First-principles data

1. amorphous InGaZnO4, O atom (bonded to 1 In, 1 Ga and 1 Zn; 3.30 Å from the defect) at interstitial H (charge -1; as H on metal; nearest metals Zn at 1.7 Å, Zn at 1.7 Å, Zn at 2.6 Å, Zn at 2.8 Å and Zn at 3.3 Å): r2SCAN (remark: not checked against measurements; a learned potential made the glass; usually not the lowest form at this charge; includes a lasting rearrangement of the glass; without the cell's charged background, about 0.2 eV higher per unit of positive charge; with the core hole its sign may differ) initial-state O 1s binding-energy shift (relative to its element's mean in the defect-free film) -0.31 eV, initial-state O 1s binding-energy shift (relative to the same atom without the defect) 0.14 eV